DFT results

1. Si dangling bond (backed by two Si and one O) near the interface of SiO2 on Si(001) under 1.5% biaxial tension, z = 0.8 Å into Si, with z = 0 at interface 2: HISS (remark: one site in one model; one charge is only metastable; the same calculation in HSE06 failed its lab check) E(0/-1) − E_V, with E_V of Si 1.64 eV
2. silicon vacancy close to the Si(001)/HfO2 interface, at a depth of 3.1 Å in the Si from interface 1, between its upper (001) surface and HfO2, site bound to 4 Si: r2SCAN (remark: one site in one model; includes a wider rearrangement of the stack; the carrier is trapped on other atoms nearby; the same calculation in HSE06 missed its lab check) E(+1/0) − E_V, with E_V of Si 0.53 eV
3. Si dangling bond (backed by two Si and one O) with P in place of the Si near the interface of La-doped HfO2/SiO2 on Si(001), in the silicon layer, 0.4 Å away from interface 4 with SiO2, bottom (001) face: HISS (remark: one site in one model; one charge is only metastable; the same calculation in HSE06 missed its lab check) E(0/-2) − E_V, with E_V of Si 2.43 eV
4. interstitial H near the Si3N4/Si(001) interface, 2.1 Å into Si, measured from interface 1, 1 Si bonds (q = +1), 1 Si bonds (q = -1): HSE06 (remark: one site in one model; its depth differs with its charge; this method missed its lab check) E(+1/0) − E_V, with E_V of Si 0.65 eV, trap depth below the Si conduction band, +1/0 transition 0.48 eV, trap energy E_T − E_V for the +1/0 transition, with respect to the a-Si3N4 valence band 2.17 eV, thermodynamic transition level (+1/0), energy below the conduction band minimum of amorphous Si3N4 2.27 eV
5. nitrogen vacancy near the interface of silicon (001) with Si4O5N2, layer: amorphous Si4O5N2, distance from interface 1: 1.7 Å, bonded atoms: 3 Si: HISS (remark: one site in one model; not converged with the cell's size; the same calculation in HSE06 missed its lab check) E(+1/-1) − E_V, with E_V of Si 0.95 eV
6. O vacancy near the interfaces of Hf0.5Zr0.5O2 over SiO2 on Si(001), 4.7 Å into the amorphous Hf0.5Zr0.5O2 from interface 3, the second interface of SiO2 with Hf0.5Zr0.5O2, at a site bonded to 2 Hf + 1 Zr: r2SCAN (remark: one site in one model; the glass itself may hold the carrier; includes a wider rearrangement of the stack; not converged with the cell's size; a lower structure may be missing; the same calculation in HSE06 missed its lab check) E(+2/0) − E_V, with E_V of Si 0.72 eV
7. silicon dangling bond with two N neighbors and one O neighbor, near the interface between Si(001) and Si2N2O, 3.4 Å from interface 2 on the amorphous Si2N2O side: HSE06 (remark: one site in one model; one charge is only metastable; this method missed its lab check) E(+1/0) − E_V, with E_V of Si 1.79 eV, trap depth below the Si conduction band, +1/0 transition -0.66 eV, trap energy E_T − E_V for the +1/0 transition, with respect to the a-Si2N2O valence band 3.45 eV, thermodynamic transition level (+1/0), energy below the conduction band minimum of amorphous Si2N2O 1.56 eV, E(+1/-1) − E_V, with E_V of Si 1.62 eV, trap depth below the Si conduction band, +1/-1 transition -0.50 eV